Computed values

Q: What does r²SCAN give for MnSi2 (space group Fddd)?
A: The computed band-gap energy is 0.0 eV.

Task: estimate the r²SCAN result for TcSi2 (space group I4/mmm).
Answer: mean atomic volume 13 A^3/atom

Task: estimate the an optimally tuned hybrid (PBE-based, with a spin-orbit correction) result for NiAs-type MgTe (space group P63/mmc).
Answer: computed Eg^dir − Eg (optimally tuned hybrid) 1.36 eV

Task: estimate the r²SCAN result for CoPd2Te2 (space group Ibam).
Answer: density ρ 9.54 g/cm^3, decomposition energy (negative if stable) 72 meV atom⁻¹, cohesive energy 3.72 eV atom⁻¹ and DOS at EF 0.39 per eV per atom